formula	case	theory	remark	thermochemical threshold at 0 K [eV]
electron-impact ion-pair formation from gas-phase SiF₂BrI giving SiF₂I⁺ and Br⁻	-	CCSD(T)//ωB97X-D3(BJ)	not checked against measurements	8.82
gas-phase dissociative ionization e⁻ + (SiMe2O)3 → C6H17O3Si3 (SMILES [CH2][Si]1(C)O[Si](C)(C)O[Si](C)(C)O1) + H⁺ + 2 e⁻	parent molecule: hexamethylcyclotrisiloxane	r²SCAN-D4//ωB97X-D3(BJ)	not checked against measurements	17.75
the gas-phase dissociative electron attachment e⁻ + Al(CH2tBu)Cl2 → Al(CH2tBu)Cl⁻ + Cl	-	r²SCAN-D4//ωB97X-D3(BJ)	not checked against measurements	3.62
gas-phase dissociative ionization e⁻ + AsMe2(iPr) → AsMe2⁺ + iPr + 2 e⁻	-	B2GP-PLYP-D3(BJ)//ωB97X-D3(BJ)	not checked against measurements	10.33